With r2SCAN-D4//ωB97X-D3(BJ), we obtain for the splitting of a free InF(OH) molecule into neutral In(OH) and F fragments (remark: not checked against measurements) a bond dissociation energy D_0 of 3.06 eV.